First-principles data

TiTaCoAl3 (#38) / DFT (PBEsol) / volume 14.6 Å³/atom